{"compound": "amorphous In-Ga-Zn-O (In:Ga:Zn = 2:3:1)", "system": "O atom (bonded to 1 In and 2 Ga; 2.87 Å from the defect) at an O vacancy holding two H (charge +2; as one H on metal and a hydroxyl; the missing O was bonded to 1 In, 2 Ga and 1 Zn; nearest metals Ga at 1.8 Å, Ga at 2.3 Å, In at 2.4 Å, Zn at 2.8 Å and Ga at 3.4 Å)", "method": "HSE06 on r²SCAN geometries", "remark": "such values missed their lab check; a learned potential made the glass", "nuclear quadrupole coupling constant C_Q of ¹⁷O [MHz]": 6.31}
{"compound": "amorphous In-Zn-O with In:Zn = 1:3", "system": "O atom (bonded to 1 In and 3 Zn; 3.42 Å from the defect) at an O vacancy holding one H (charge -1; as H on metal; the missing O was bonded to 1 In and 3 Zn; nearest metals In at 1.5 Å, Zn at 1.8 Å, Zn at 1.9 Å, Zn at 2.2 Å and In at 3.3 Å)", "method": "HSE06 on r²SCAN geometries", "remark": "such values missed their lab check; a learned potential made the glass; it may ionize in a larger cell; metals trap two of the electrons, and in HSE06 such forms are almost never as stable as charge +1", "nuclear quadrupole coupling constant C_Q of ¹⁷O [MHz]": 1.55}
{"compound": "an O vacancy near the interface of amorphous HfO2 on amorphous SiO2", "system": "0.6 Å into the amorphous HfO2 from interface 2, total charge 0, reaction: the O vacancy + H2 → 2 H on its cations", "method": "r²SCAN+rVV10 + transition-state theory with a kT/h prefactor", "remark": "one path at one site in one model; not checked against measurements", "log10 of the forward rate constant (s⁻¹) from the ZPE-corrected barrier at 125 °C": 8.2, "log10 of the forward rate constant (s⁻¹) from the ZPE-corrected barrier at 400 °C": 10.4, "log10 of the ZPE-corrected reverse rate constant in s⁻¹ at 125 °C": -12.9, "log10 of the ZPE-corrected reverse rate constant in s⁻¹ at 400 °C": -2.1}
{"compound": "In₂O₃ (cubic, Ia-3) with a substitutional Se content of 9.5×10²⁰/cm³ (2.08% of O lattice sites)", "system": "periodic neutral impurities, r2SCAN lattice of the undoped host, spin-orbit coupling neglected", "method": "LAK on r²SCAN geometries", "remark": "not checked against measurements; other states lie between the host-like edges", "computed energy gap between the highest occupied and lowest unoccupied bands of the doped cell on the k-point mesh [eV]": 1.294}
{"compound": "unpassivated, adsorbate-free Ge(001) surface, 2×1", "system": "reaction SiH3CH3(g) → SiH2CH3* + H* (dissociative adsorption; SiH2CH3 goes to the P atom and H to the Ge atom) at the two atoms of one dimer (bare Ge and bare P), surface supercell of 2.56 nm²", "method": "transition-state theory on RPBE//r²SCAN+rVV10", "remark": "r2SCAN+rVV10 missed its lab check on barriers", "common logarithm of the barrier-crossing frequency per free site, in s⁻¹, from the gas at 1 Torr and 300 °C": -4.0, "common logarithm of the barrier-crossing frequency per free site, in s⁻¹, from the gas at 1 Torr and 400 °C": -3.2, "common logarithm of the barrier-crossing frequency per free site, in s⁻¹, from the gas at 1 Torr and 500 °C": -2.6}
{"compound": "Al₇BN₈", "space_group": "Cm", "system": "Be on the Al site (Be(Al)), ordered alloy, Wyckoff position 4b, coordinated by 4 N at an average distance of 1.90 Å", "method": "DD-RSH-CAM", "dNN(Be–N) at q = -1 [angstrom]": 1.74, "beryllium displacement from the lattice site in the -1 charge state [angstrom]": 0.08}
{"compound": "C diffusion along the (10-13)[1-210] symmetric tilt grain boundary in hcp Ru", "method": "PBEsol", "remark": "the same calculation in r2SCAN missed its lab check", "solute segregation energy from the preferred site in bulk ruthenium (negative for binding) [eV]": -1.43}
{"compound": "a single Os adatom on Pd(111)", "method": "PBEsol", "remark": "functionals disagree on its spin", "shortest interatomic distance to Pd at the top of the lowest hopping barrier [angstrom]": 2.37, "transition-state height above the clean surface's topmost atom, for the lowest-barrier hop [angstrom]": 1.66, "Bader charge at the saddle point for the most favorable hop [e]": 0.24, "magnitude of the adatom's Hirshfeld magnetic moment (spin only) at the easiest hop's transition state [μ_B]": 2.53}
{"compound": "SiH₃CH₃(a) → CH₃(a) + SiH₃(a) on the tungsten (110) surface", "method": "rev-vdW-DF2", "remark": "this method missed its lab check; it probably has a faster way to split", "activation energy from the adsorbed reactant [eV]": 1.06, "energy of the activated complex relative to the reactant in the gas phase [eV]": -1.78}
{"compound": "near-interface Si vacancy, HfO₂/SiO₂ on (001) Si", "system": "Si side of interface 1 (upper Si(001) face adjoining SiO₂), depth 7.2 Å, site with 4 Si neighbors", "method": "HSE06", "remark": "one site in one model", "total spin magnetic moment (q = -2) [μ_B]": 0.00, "shortest Si-Si distance across the vacancy in charge state -2 [angstrom]": 2.61}
{"compound": "amorphous In-Ga oxide (In:Ga = 1:5)", "system": "Ga atom (bonded to 5 O; 3.85 Å from the defect) at interstitial H (charge -1; as H on metal; nearest metals Ga at 1.6 Å, In at 2.0 Å, In at 3.3 Å, Ga at 3.4 Å and Ga at 3.5 Å)", "method": "HSE06 on r²SCAN geometries", "remark": "such values missed their lab check; a learned potential made the glass; usually not the lowest form at this charge", "C_Q (e²qQ/h) of ⁷¹Ga [MHz]": 17.8}
{"compound": "HfAl₃", "space_group": "I4/mmm", "system": "tetragonal D0_22, Al excess of 0.2 at.%", "method": "RPBE + transition-state theory with r²SCAN vibrations", "remark": "the same calculation in r2SCAN missed its lab check on diffusion in compounds; a lower path may exist", "Ea of the formula-unit net-transport diffusivity (not tracer) at 300 °C, ∥ c [eV]": 4.38, "log10 of the mass-transport (not tracer) diffusion coefficient of whole formula units in cm²/s at 100 °C along the c axis": -60.0, "log10 of the mass-transport (not tracer) diffusion coefficient of whole formula units in cm²/s at 300 °C along the c axis": -39.5, "log10 of the mass-transport (not tracer) diffusion coefficient of whole formula units in cm²/s at 400 °C along the c axis": -33.8}